La₂CuScTe₅ (No. 36) by r2SCAN+rVV10 => valence-band separation E_v1 − E_v2 0.18 eV
Na4TlBr5 (Immm) by r2SCAN+rVV10 => valence-band separation E_v1 − E_v2 1.44 eV